DFT results

When Si diffusion along the coincidence interface of Mo(110) with Ti-terminated TiN(111) (matched at 14:13 surface cells, rotated by 0.8°, TiN strained by 0.2% and -2.7%) is calculated with DFT (r2SCAN) (remark: this method missed its lab check; an idealized interface; may depend on the cell's width), the activation energy difference relative to bulk diffusion, along the easiest direction is -0.26 eV and the Ea,gb(min) − Ea,bulk + ΔE_seg is -0.71 eV.